DFT results

Task: estimate the HSE06 on r²SCAN geometries result for an O atom (bonded to 2 Ga and 1 Zn; 3.70 Å from the defect) at an O vacancy holding one H (charge -1; as H on metal; the missing O was bonded to 2 In and 1 Zn; nearest metals In at 1.9 Å, In at 2.0 Å, In at 2.6 Å, Ga at 3.2 Å and Ga at 3.3 Å) in melt-quenched amorphous InGaZnO4 (quench rate 270 K/ps) (remark: such values missed their lab check; a learned potential made the glass; metals trap two of the electrons, and in HSE06 such forms are almost never as stable as charge +1; includes a lasting rearrangement of the glass).
Answer: ¹⁷O quadrupole coupling C_Q (eQV_zz/h) 5.86 MHz